Computed values

formula & symmetry & case & theory & remark & ¹⁷O HFC principal value A$_{ii}$ (lowest in magnitude) [MHz] & ¹⁷O A-tensor eigenvalue of intermediate magnitude [MHz] & principal component of A(¹⁷O) with the largest absolute value [MHz] & core contribution to the ¹⁷O Fermi contact term [MHz] \\
\hline
ferroelectric orthorhombic HfO$_2$ & - & H interstitial paired with the H interstitial, charge +1, spin 1/2, about C1 symmetry, nucleus: O with 1 H at 1.04 Å and 3 Hf at 2.11 to 2.32 Å, 1.04 Å from the atom with the most spin & DFT-HSE06 & this charge is never the stable one; the electron may be partly the host's own & -92.8 & -93.3 & -140 & 11.6 \\
alpha-quartz SiO2 & P3221 & B on Si's site next to Ge on Si's site, charge 0, spin 1/2, about C1 symmetry, nucleus: O with 1 Ge at 1.77 Å, with the most spin & DFT-HSE06 & - & 98.9 & 102 & -313 & 117 \\
InGaZnO$_4$ & P2/m, #10 & Zn monovacancy paired with a substitutional Al impurity at the Zn site, Ga and Zn ordered in rows, charge 0, spin 1/2, about C1 symmetry, nucleus: O with 1 Ga at 1.90 Å and 1 Zn at 2.00 Å, with the most spin & DFT-HSE06 & this charge is never the stable one & 78.7 & 79.6 & -297 & 108 \\
anatase TiO$_2$ & - & substitutional Fe impurity at the Ti site, charge -1, spin 5/2, about D2d symmetry, nucleus: O with 2 Ti at 1.90 to 1.91 Å and 1 Fe at 2.04 Å, 2.04 Å from the atom with the most spin, mean of 2 alike & DFT-HSE06 & - & -6.67 & -9.27 & -15.8 & 2.95 \\